TiNb$_{3}$C$_{2}$As$_{2}$ [P3m1, No. 156], (11$\bar{2}$0) face, thickness t = 6.5 Å by HSE06 → E$_{vac}$ − E$_{F}$ 4.19 eV
Ta$_{2}$Mo$_{3}$S$_{10}$ [Cm, No. 8], 2D sheet, 1L by r²SCAN+D3(BJ) → E$_{vac}$ − E$_{F}$ 6.02 eV
LiCrSe$_{2}$ [R$\bar{3}$m, No. 166], (11$\bar{2}$0) face, thickness t = 14.6 Å by HSE06 → computed E$_{g}$ 0.79 eV
Sr$_{5}$Bi$_{2}$O$_{2}$ [P4/mmm, No. 123], substitutional Lu impurity at the Sr site (12-fold site), on 1 of 20 sublattice sites by mBEEF → computed maximum gap around the Fermi energy 0.787 eV, computed occupied-unoccupied gap 0.000 eV
CaGa$_{2}$As$_{2}$ [P6$_{3}$/mmc, No. 194], substitutional Bi impurity at the As site, 6.25% Bi substitution by evGW0@r²SCAN → computed maximum gap around the Fermi energy 0.482 eV, computed occupied-unoccupied gap 0.482 eV
Na$_{4}$MgSi$_{2}$Se$_{6}$ [C2, No. 5], neutral missing Na atom (site 3 of 4), 26-atom supercell, elemental reference states by rSCAN (remark: doubtful: it includes the strain energy of another functional's geometry) → ΔE$_{f}$ 3.17 eV
Nb$_{4}$W$_{2}$Mo$_{3}$ [P$\bar{3}$m1, No. 164] by MACE-MPA-0 (machine-learned potential) → min. optical phonon freq. at Γ (imag. as negative) 112.8 cm-1
Mn$_{3}$Rh$_{2}$Se$_{8}$ [C2/m, No. 12], substitutional Ir impurity at the Rh site, on 1 of 4 sublattice sites by r²SCAN+rVV10 (remark: not the ground state) → density of electronic states g(E) within roughly 0.4 eV on either side of the Fermi level 0.274 states/eV per atom, spin polarization ratio near the Fermi energy 51.36 %, M$_{tot}$ per cell 22 μB, maximum local spin moment 4.471 μB